Simulation summary

Q: What does PBE+D3(BJ) give for GeS2Se2Sn (P-3m1)?
A: The ρ_calc is 5.089 g/cc, the mean nearest-neighbour (NN) spacing is 2.578 Å, the cell parameter a is 3.634 Å, the c-axis length is 11.79 Å and the mean bond length between the Ge site and its 6 nearest neighbours is 2.580 Å.